Crystal; Space group; Functional; Formation enthalpy [eV per atom]
MoNi4P; C2/m, #12; r2SCAN; -0.2
V2OSe2; I4/mmm, #139; r2SCAN; -1.5